## ZrTiVMn₃ [R3m, no. 160], (213̄1) slab
r²SCAN results
surface energy: 2.19 J/m2

## CoBr₂ [Pnnm, no. 58], (1 0 0) slab
r2SCAN+rVV10 results
surface energy: 0.31 J/m2

## Ca₂Cu₂Si [C2/c, no. 15]
r²SCAN results
formation energy: -0.33 eV/atom

## Co₃IrO₆ [Ia3̄, no. 206]
r²SCAN results
formation energy: -1.07 eV/atom

## YFeSi [P4/nmm]
isotropic Eliashberg theory in PBEsol results
superconducting temperature by isotropic Eliashberg theory: 0.4 K

## LaCI [C2/m]
r2SCAN+rVV10 results
volume: 28.4 Å³/atom

## MgZrAs₂Se₆ [P3̄1m, no. 162]
r2SCAN+rVV10 results
formation energy: -0.67 eV/atom

## GdCd₄O(BO₃)₃ [Cm, no. 8]
HSE results
theoretical least direct gap: 3.78 eV

## V₄MnFe₃ [P4/mmm, no. 123], (2 1 4) slab
r²SCAN results
work function: 3.97 eV

## Nb2V5MnSiB4 [I4cm], (114) surface, no spin
r²SCAN results
surface energy: 3.37 J/m2

## Li₄Mn₃Sn₂O₉ [P6₃cm, no. 185]
HSE results
theoretical band gap: 2.30 eV

## AlB2-type HfB₂ [P6/mmm, no. 191]
r²SCAN results
density: 11.21 g/cm³
energy above competing phases: -271 meV/atom
cohesive energy: 7.32 eV/atom
states at Fermi level: 0.09 per eV per atom
experiment: density = 11.2 g/cm³ (ceramic, bulk density), cohesive energy = 7.24 eV per atom (hexagonal, atomization energy from thermochemical data at 298 K)

## Li₃MgNi₃OsO₈ [P2, no. 3]
r2SCAN+U results
magnetic moment: 0.00 μB/atom

## AlNb₂O₆ [P4₂/mnm, no. 136], double counting: following, bands: r2scan, kelvin: 600
r2SCAN+DMFT at 600 K results
magnetic ions' share of the states at the poorer edge of the gap by DMFT, taken as 0 if there is no gap or a wide band sets it: 0.00 %

## Ga₃VO₇ [R3m, no. 160]
DD-r2SCANH with spin-orbit coupling results
theoretical band gap: 6.11 eV

## BaTi₃Ga₅ [P2₁/m, no. 11]
r²SCAN results
remark: the magnetic order is undecided
largest atomic moment: 0.78 μB
magnetisation: 0.03 T
size of the spin polarisation at Fermi level: 5 %
lead of parallel spins over the best other order: 0.0 meV per magnetic atom

## Ni₂PdCu [P4/mmm, no. 123]
r²SCAN results
volume: 11.9 Å³/atom

## Co₃TaO₆ [R3, no. 146]
r2SCAN+U results
density: 7.28 g/cm³
energy above competing phases: 67 meV/atom

## BN [R3m, no. 160]
G₀W₀@r2SCAN results
theoretical least direct gap by G0W0 with spin-orbit coupling: 10.10 eV
theoretical excess of the least direct gap over the band gap by G0W0 with spin-orbit coupling: 2.29 eV

## NaCa₃Mn₈Si₈ [P4/mmm, no. 123]
r²SCAN results
bulk modulus: 69 GPa

## VMn₄B₃ [I4/mcm, no. 140], (1 0 2) slab
r²SCAN results
surface energy: 2.49 J/m2

## HfTa₂N₄H₂ [P3̄m1, no. 164]
GGA-PBEsol results
theoretical band gap: 0.18 eV

## Ti₂FeCo₂Sb₃ [Cm, no. 8]
r²SCAN results
formation energy: -0.34 eV/atom

## Cu2Sc3S3 [I4/mmm]
r²SCAN results
magnetic moment: 0.00 μB/atom